1. 10H-CSi [#156], +1% uniaxial strain along [0001]: GFN1-xTB (tight binding) energy relative to the unstrained cell 1.477 meV/atom, uniaxial stress, positive in tension 4.175 GPa
2. K2Ba2BiSb [P-4m2], -2.25% biaxial strain in the (100) plane: GGA-PBEsol energy relative to the unstrained cell 5.036 meV/atom, mean in-plane stress, positive in tension -0.796 GPa